First-principles data

CaLaAgS2Se (space group Cmcm); r²SCAN (remark: doubtful); harmonic average of the effective mass of holes over crystal directions: 1.029 mₑ
calcite-type MgCO3; vdW-DF2; harmonic average of the effective mass of holes over crystal directions: 3.123 mₑ
Na2CdSiSe4 (space group I-42m, No. 121); GGA-PBEsol; harmonic average of the effective mass of holes over crystal directions: 1.035 mₑ; elastic constant C11: 41.02 GPa; elastic constant C12: 34.14 GPa; elastic constant C13: 24.81 GPa; elastic constant C33: 54.67 GPa
NaLiGeTeO6 (space group R3, No. 146); GGA-PBEsol (remark: doubtful); harmonic average of the effective mass of holes over crystal directions: 4.829 mₑ
TlCu2InCl6 (space group R-3, No. 148); r²SCAN (remark: doubtful); harmonic average of the effective mass of holes over crystal directions: 5.302 mₑ
C6H2Cl2O4 (space group P21/c, No. 14), -1% biaxial strain in the (001) plane; rVV10; harmonic average of the effective mass of holes over crystal directions: 2.735 mₑ; energy difference ΔE with respect to the unstrained lattice: 0.272 meV per atom; mean in-plane stress σ_∥ (positive = tensile): -0.372 GPa
InAl4As4Sb (space group I-4m2, No. 119), +0.8% biaxial strain in the (001) plane; r²SCAN; harmonic average of the effective mass of holes over crystal directions: 0.221 mₑ; energy difference ΔE with respect to the unstrained lattice: 1.009 meV per atom; mean in-plane stress σ_∥ (positive = tensile): 0.807 GPa
C6H3I3 (space group P212121, No. 19), at 1.5 GPa; r²SCAN+D3(BJ); harmonic average of the effective mass of holes over crystal directions: 1.287 mₑ
Ca2GeS4 (space group P21/m, No. 11); r²SCAN; harmonic average of the effective mass of holes over crystal directions: 0.705 mₑ
Te2SeSO8 (space group Cm), -1.6% uniaxial strain along [100]; mBEEF; harmonic average of the effective mass of holes over crystal directions: 3.359 mₑ
SrSbO3 (space group C2/m, No. 12); mTASK (remark: doubtful); harmonic average of the effective mass of holes over crystal directions: 0.773 mₑ
HfAl2F8 (space group C2/m, No. 12), -1% biaxial strain in the (010) plane; GLLB-SC (remark: doubtful); harmonic average of the effective mass of holes over crystal directions: 3.553 mₑ
Cs3K2AuSb2 (space group R-3m, No. 166); GGA-PBEsol (remark: doubtful); harmonic average of the effective mass of holes over crystal directions: 0.915 mₑ
Ge2SeTe (space group Pmn21); rev-vdW-DF2 (remark: doubtful: the gap is so narrow that the bands may be inverted); harmonic average of the effective mass of holes over crystal directions: 0.262 mₑ
InBiSb2S3Te3 (space group Pm); r²SCAN+D3(BJ); harmonic average of the effective mass of holes over crystal directions: 0.399 mₑ; median of the energy distribution of optical transitions: 2.413 eV
stibnite Sb2S3 (space group Pnma, No. 62), +1.5% biaxial strain in the (100) plane; rev-vdW-DF2; harmonic average of the effective mass of holes over crystal directions: 0.860 mₑ; energy difference ΔE with respect to the unstrained lattice: 2.800 meV per atom; mean in-plane stress σ_∥ (positive = tensile): 1.226 GPa
TlInB2O6 (space group R-3, No. 148), -3% biaxial strain in the (11-20) plane; r²SCAN; harmonic average of the effective mass of holes over crystal directions: 1.277 mₑ; energy difference ΔE with respect to the unstrained lattice: 16.04 meV per atom; mean in-plane stress σ_∥ (positive = tensile): -7.758 GPa
CFN (space group Imm2, No. 44); r²SCAN+D3(BJ) (remark: doubtful); harmonic average of the effective mass of holes over crystal directions: 4.107 mₑ
GeBiSbSe4, sheet; optB88-vdW (remark: doubtful); harmonic average of the effective mass of holes over crystal directions: 0.513 mₑ
K5Br4I (space group C2/m), on the lattice of Tl5Br4I; OFR2 (remark: doubtful); harmonic average of the effective mass of holes over crystal directions: 1.820 mₑ
Y2MoO6 (space group Aea2, No. 41), on the lattice of Bi2MoO6; GGA-PBEsol (remark: doubtful); harmonic average of the effective mass of holes over crystal directions: 2.774 mₑ
Mg6Te5Se (space group C2/m, No. 12), -1.2% uniaxial strain along [010]; WC; harmonic average of the effective mass of holes over crystal directions: 0.325 mₑ; energy difference ΔE with respect to the unstrained lattice: 0.972 meV per atom; uniaxial stress (tension positive): -0.998 GPa
wurtzite CdTe (space group P63mc), +1.2% shear strain between [11-20] and [1-100]; GGA-PBEsol; harmonic average of the effective mass of holes over crystal directions: 0.172 mₑ; energy difference ΔE with respect to the unstrained lattice: 0.208 meV per atom; shear stress τ: 0.163 GPa; vs measured: unstrained CdTe (F-43m): hole mass 0.63 m_e
ordered Mo0.5W0.5O3 (space group P4mm, No. 99), -2.4% uniaxial strain along [110]; rev-vdW-DF2 (remark: doubtful: the gap is so narrow that the bands may be inverted); harmonic average of the effective mass of holes over crystal directions: 1.782 mₑ
C8H16N2O8S2 (space group P-1, No. 2), at 3 GPa; r²SCAN+D3(BJ) (remark: doubtful); harmonic average of the effective mass of holes over crystal directions: 6.094 mₑ
RuN3O3Cl (space group P63mc, No. 186); LAK; harmonic average of the effective mass of holes over crystal directions: 2.166 mₑ
LiLa2AgO2Se2 (space group P-4m2, No. 115); EV93; harmonic average of the effective mass of holes over crystal directions: 0.623 mₑ
HfVO4 (space group C2/m, No. 12), +2.4% biaxial strain in the (001) plane, other dimensions held; GGA-PBEsol; harmonic average of the effective mass of holes over crystal directions: 4.315 mₑ; largest local spin magnetic moment μ_spin: 0.980 μB; energy difference ΔE with respect to the unstrained lattice: 15.65 meV per atom; mean in-plane stress σ_∥ (positive = tensile): 8.073 GPa
Y2Se3 (space group P-3m1), +2.25% shear strain between [1-100] and [0001]; GGA-PBEsol; harmonic average of the effective mass of holes over crystal directions: 0.258 mₑ; median of the energy distribution of optical transitions: 4.259 eV; energy difference ΔE with respect to the unstrained lattice: 1.560 meV per atom; shear stress τ: 0.861 GPa
OsN3O3Br (space group P63mc); HSE06+D3 (remark: doubtful: two programs disagree under rVV10); harmonic average of the effective mass of holes over crystal directions: 3.115 mₑ
C16H22N2O4S (space group P1, No. 1), at 4 GPa; r²SCAN+D3(BJ); harmonic average of the effective mass of holes over crystal directions: 0.773 mₑ
MgHgGe2P4 (space group I-4, No. 82); MS-PBEl; harmonic average of the effective mass of holes over crystal directions: 0.272 mₑ